Relaxed structures from a DFT study of Be on Si's site in SiC (P63mc); 4H polytype

They can include metastable forms, forms that only their symmetry keeps from distorting, and reference structures, such as a clean host or a free molecule. Many lattices were held, and may come from another functional. Learned potentials proposed many of the starting structures, and made any amorphous part.

A supercell with the defect (1 Be, 48 C and 47 Si atoms, charge -1, net moment 1 μB), relaxed in r2SCAN:
96
Lattice="9.2337 5.3311 0 -9.2337 5.3311 0 0 5.3311 10.0772" pbc="T T T"
Si -4.612 2.668 0.003
Si -1.531 2.666 0.038
Si 1.532 2.665 0.036
Si 4.613 2.668 0.004
Si -6.158 5.333 0.002
Si -3.077 5.328 0.001
Si 0 5.326 0.002
Si 3.077 5.328 0.001
Si 6.159 5.334 0.002
C 0.003 10.532 1.843
C -1.542 2.66 1.89
C 1.544 2.656 1.887
C -6.151 5.332 1.891
C -3.073 5.331 1.891
C 0 5.327 1.89
C 3.075 5.329 1.891
C 6.151 5.334 1.891
C -4.615 7.993 1.894
C -1.539 7.992 1.89
C 1.541 7.988 1.89
C 4.615 7.993 1.894
Si -4.614 4.441 2.519
Si -1.534 4.41 2.513
Si 1.533 4.41 2.513
Si 4.616 4.441 2.518
Si -6.185 7.12 2.516
Si -3.082 7.106 2.522
Si 0.001 7.103 2.52
Si 3.083 7.104 2.522
Si 6.187 7.123 2.516
Si -1.55 9.787 2.531
Si 1.551 9.782 2.529
Be -0.004 1.974 2.597
C -1.538 4.439 4.414
C 1.54 4.439 4.413
C -6.154 7.106 4.415
C -3.077 7.107 4.417
C 0.001 7.107 4.415
C 3.079 7.106 4.416
C 6.156 7.107 4.415
C -4.617 9.772 4.415
C -1.54 9.774 4.418
C 1.542 9.773 4.417
C 4.619 9.772 4.415
C 0 12.439 4.421
Si -3.072 5.327 5.036
Si 0 5.326 5.033
Si 3.073 5.327 5.035
Si -7.717 7.978 5.021
Si -4.621 7.995 5.036
Si -1.537 8 5.038
Si 1.539 8 5.038
Si 4.622 7.994 5.036
Si 7.718 7.979 5.022
Si -3.078 10.667 5.036
Si 0.001 10.696 5.019
Si 3.079 10.666 5.036
C 0 5.332 6.925
C -4.617 7.997 6.926
C -1.539 7.997 6.926
C 1.538 7.997 6.926
C 4.616 7.997 6.926
C -6.156 10.663 6.926
C -3.078 10.663 6.926
C 0 10.658 6.925
C 3.078 10.663 6.926
C 6.155 10.663 6.927
C -1.544 13.33 6.927
C 1.543 13.329 6.927
Si -0.001 14.214 7.548
Si -1.54 6.223 7.559
Si 1.539 6.223 7.558
Si -6.158 8.885 7.557
Si -3.078 8.887 7.56
Si -0.001 8.888 7.563
Si 3.076 8.887 7.56
Si 6.156 8.885 7.557
Si -4.617 11.552 7.558
Si -1.536 11.554 7.554
Si 1.535 11.553 7.554
Si 4.616 11.552 7.558
C 1.541 6.224 9.45
C -3.076 8.886 9.45
C 3.075 8.886 9.449
C 0 14.214 9.445
C -1.541 6.224 9.451
C -6.155 8.888 9.454
C -0.001 8.885 9.455
C 6.153 8.888 9.454
C -4.618 11.553 9.454
C -1.539 11.553 9.453
C 1.538 11.552 9.453
C 4.616 11.553 9.454
Si 0.001 5.344 10.068
Si -1.539 13.33 10.075
Si 1.54 13.329 10.076

A supercell with the defect (1 Be, 48 C and 47 Si atoms, charge -1, net moment 1 μB), relaxed in HSE06:
96
Lattice="9.2337 5.3311 0 -9.2337 5.3311 0 0 5.3311 10.0772" pbc="T T T"
Si -4.612 2.668 0.003
Si -1.531 2.667 0.037
Si 1.532 2.666 0.035
Si 4.613 2.668 0.004
Si -6.158 5.333 0.001
Si -3.076 5.328 0
Si 0 5.326 0.001
Si 3.077 5.328 0
Si 6.158 5.334 0.002
C 0.002 10.515 1.837
C -1.542 2.66 1.89
C 1.542 2.657 1.889
C -6.15 5.333 1.891
C -3.074 5.331 1.891
C 0 5.328 1.89
C 3.075 5.329 1.891
C 6.15 5.334 1.891
C -4.616 7.993 1.895
C -1.54 7.991 1.89
C 1.542 7.988 1.891
C 4.616 7.993 1.894
Si -4.613 4.441 2.519
Si -1.534 4.411 2.513
Si 1.534 4.41 2.513
Si 4.614 4.441 2.518
Si -6.186 7.121 2.517
Si -3.083 7.105 2.521
Si 0.001 7.102 2.52
Si 3.083 7.104 2.521
Si 6.187 7.122 2.517
Si -1.556 9.782 2.533
Si 1.557 9.777 2.531
Be -0.003 1.992 2.603
C -1.538 4.439 4.414
C 1.54 4.439 4.414
C -6.154 7.107 4.416
C -3.077 7.107 4.417
C 0.001 7.108 4.415
C 3.079 7.106 4.417
C 6.156 7.107 4.416
C -4.617 9.772 4.415
C -1.54 9.774 4.419
C 1.542 9.773 4.418
C 4.619 9.772 4.415
C 0.001 12.439 4.42
Si -3.072 5.327 5.035
Si 0.001 5.326 5.032
Si 3.074 5.327 5.035
Si -7.717 7.98 5.021
Si -4.621 7.995 5.036
Si -1.538 7.999 5.038
Si 1.539 7.999 5.038
Si 4.622 7.995 5.036
Si 7.718 7.98 5.022
Si -3.078 10.667 5.037
Si 0.001 10.695 5.019
Si 3.079 10.667 5.036
C 0 5.332 6.925
C -4.617 7.997 6.927
C -1.539 7.997 6.926
C 1.538 7.997 6.926
C 4.616 7.998 6.927
C -6.155 10.663 6.927
C -3.079 10.663 6.927
C 0 10.658 6.924
C 3.078 10.663 6.927
C 6.155 10.663 6.927
C -1.545 13.33 6.927
C 1.544 13.33 6.927
Si -0.001 14.213 7.548
Si -1.54 6.223 7.558
Si 1.539 6.223 7.558
Si -6.158 8.886 7.557
Si -3.078 8.887 7.56
Si -0.001 8.888 7.563
Si 3.076 8.887 7.56
Si 6.156 8.886 7.557
Si -4.617 11.553 7.558
Si -1.536 11.554 7.554
Si 1.535 11.554 7.554
Si 4.616 11.553 7.558
C 1.541 6.225 9.45
C -3.076 8.886 9.45
C 3.075 8.886 9.45
C 0 14.214 9.445
C -1.541 6.225 9.45
C -6.155 8.888 9.454
C -0.001 8.885 9.454
C 6.153 8.888 9.455
C -4.617 11.553 9.454
C -1.539 11.553 9.453
C 1.539 11.552 9.453
C 4.616 11.553 9.454
Si 0.001 5.343 10.059
Si -1.539 13.33 10.075
Si 1.54 13.329 10.075

A supercell with the defect (1 Be, 48 C and 47 Si atoms, charge -1, net moment 1 μB), relaxed in PBEsol:
96
Lattice="9.2337 5.3311 0 -9.2337 5.3311 0 0 5.3311 10.0772" pbc="T T T"
Si 0.002 0.015 0.017
Si -4.613 2.669 0.003
Si -1.532 2.664 0.041
Si 1.531 2.662 0.03
Si 4.613 2.668 0.003
Si -6.158 5.334 0.001
Si -3.076 5.329 0.002
Si -0.001 5.326 0.001
Si 3.074 5.328 0.001
Si 6.16 5.335 0.003
Si 1.537 8.001 0
C 1.549 2.649 1.883
C -1.536 2.656 1.894
C -6.15 5.329 1.89
C -3.071 5.331 1.893
C -0.002 5.326 1.89
C 3.071 5.322 1.893
C 6.154 5.335 1.891
C -4.612 7.993 1.894
C -1.535 8.002 1.891
C 1.54 7.992 1.891
C 4.614 7.99 1.894
C 0.011 10.626 1.871
Si -4.616 4.443 2.521
Si -1.534 4.405 2.517
Si 1.52 4.403 2.519
Si 4.617 4.442 2.52
Si -6.182 7.117 2.517
Si -3.078 7.111 2.524
Si 0 7.108 2.521
Si 3.076 7.106 2.523
Si 6.187 7.125 2.517
Si -1.526 9.81 2.526
Si 1.529 9.798 2.522
Be -0.024 1.851 2.567
C -1.538 4.439 4.414
C 1.538 4.437 4.414
C -6.154 7.106 4.414
C -3.076 7.107 4.417
C 0.001 7.106 4.414
C 3.078 7.106 4.416
C 6.156 7.107 4.415
C -4.615 9.772 4.415
C -1.537 9.775 4.417
C 1.541 9.773 4.415
C 4.619 9.772 4.415
C -0.003 12.439 4.413
Si -3.072 5.326 5.037
Si 0 5.324 5.034
Si 3.074 5.325 5.035
Si -7.72 7.974 5.018
Si -4.62 7.994 5.037
Si -1.536 8.001 5.038
Si 1.538 8 5.038
Si 4.623 7.993 5.037
Si 7.722 7.977 5.022
Si -3.074 10.666 5.036
Si 0.004 10.697 5.022
Si 3.077 10.664 5.035
C -0.001 5.332 6.924
C -4.616 7.997 6.927
C -1.539 7.997 6.926
C 1.538 7.996 6.925
C 4.616 7.997 6.926
C -6.156 10.662 6.925
C -3.078 10.663 6.926
C 0 10.657 6.927
C 3.077 10.662 6.926
C 6.155 10.663 6.927
C -1.545 13.331 6.927
C 1.543 13.329 6.925
Si -1.539 6.222 7.561
Si 1.538 6.221 7.558
Si -6.159 8.885 7.556
Si -3.077 8.887 7.56
Si -0.001 8.888 7.564
Si 3.076 8.886 7.558
Si 6.156 8.885 7.558
Si -4.617 11.552 7.557
Si -1.536 11.555 7.555
Si 1.534 11.554 7.555
Si 4.615 11.552 7.558
Si -0.001 14.214 7.551
C 1.541 6.222 9.448
C 3.075 8.886 9.448
C 0 14.22 9.446
C -1.539 6.224 9.452
C -6.155 8.888 9.453
C -3.075 8.886 9.45
C -0.001 8.884 9.455
C 6.153 8.889 9.455
C -4.617 11.553 9.453
C -1.539 11.554 9.454
C 1.538 11.553 9.453
C 4.615 11.553 9.455
Si -1.537 13.335 10.076

A supercell with the defect (1 Be, 48 C and 47 Si atoms, charge -1, net moment 1 μB), relaxed in RPBE:
96
Lattice="9.2337 5.3311 0 -9.2337 5.3311 0 0 5.3311 10.0772" pbc="T T T"
Si 0.002 0.017 0.012
Si -4.613 2.668 0.003
Si -1.532 2.664 0.04
Si 1.532 2.663 0.032
Si 4.613 2.669 0.003
Si -6.158 5.334 0.001
Si -3.076 5.329 0.002
Si 0 5.327 0.001
Si 3.075 5.328 0.001
Si 6.159 5.335 0.002
Si 1.537 8.001 0
C 1.544 2.646 1.885
C -1.535 2.654 1.894
C -6.15 5.33 1.89
C -3.07 5.331 1.893
C -0.002 5.326 1.89
C 3.071 5.323 1.892
C 6.153 5.335 1.891
C -4.613 7.993 1.894
C -1.535 8.001 1.891
C 1.54 7.993 1.891
C 4.614 7.991 1.894
C 0.009 10.614 1.868
Si -4.615 4.442 2.521
Si -1.533 4.405 2.516
Si 1.523 4.403 2.518
Si 4.617 4.442 2.52
Si -6.183 7.118 2.516
Si -3.078 7.11 2.524
Si 0 7.107 2.521
Si 3.077 7.106 2.523
Si 6.187 7.125 2.517
Si -1.53 9.808 2.528
Si 1.533 9.797 2.524
Be -0.017 1.873 2.571
C -1.538 4.438 4.414
C 1.538 4.436 4.413
C -6.154 7.106 4.414
C -3.076 7.107 4.416
C 0.001 7.106 4.414
C 3.078 7.106 4.416
C 6.156 7.107 4.415
C -4.616 9.772 4.415
C -1.538 9.775 4.417
C 1.541 9.773 4.416
C 4.619 9.772 4.415
C -0.002 12.437 4.411
Si -3.072 5.326 5.037
Si 0 5.324 5.033
Si 3.074 5.325 5.035
Si -7.72 7.974 5.018
Si -4.62 7.994 5.037
Si -1.536 8 5.038
Si 1.538 8 5.038
Si 4.622 7.993 5.036
Si 7.722 7.977 5.021
Si -3.075 10.666 5.036
Si 0.003 10.696 5.022
Si 3.077 10.665 5.035
C -0.001 5.332 6.924
C -4.616 7.997 6.927
C -1.539 7.997 6.926
C 1.538 7.996 6.926
C 4.616 7.997 6.926
C -6.156 10.662 6.925
C -3.078 10.663 6.927
C 0 10.657 6.927
C 3.077 10.662 6.926
C 6.155 10.663 6.927
C -1.545 13.33 6.927
C 1.543 13.329 6.925
Si -1.539 6.222 7.561
Si 1.538 6.221 7.558
Si -6.159 8.885 7.556
Si -3.077 8.887 7.561
Si -0.001 8.887 7.564
Si 3.076 8.886 7.559
Si 6.156 8.885 7.558
Si -4.617 11.552 7.557
Si -1.536 11.555 7.555
Si 1.534 11.554 7.555
Si 4.615 11.552 7.558
Si -0.001 14.215 7.551
C 1.541 6.223 9.448
C 3.075 8.886 9.448
C 0 14.22 9.447
C -1.54 6.224 9.451
C -6.155 8.888 9.453
C -3.075 8.886 9.45
C -0.001 8.884 9.455
C 6.153 8.889 9.454
C -4.617 11.553 9.453
C -1.539 11.555 9.454
C 1.538 11.553 9.453
C 4.615 11.553 9.454
Si -1.537 13.335 10.076
